Simulation summary

Calculations on CeB3N4 in P-62c with PBE yield a mean atomic volume of 9.0 Å³ per atom.

Calculations on AuV2S4 in Imm2 with r²SCAN yield a mean atomic volume of 19.4 Å³ per atom.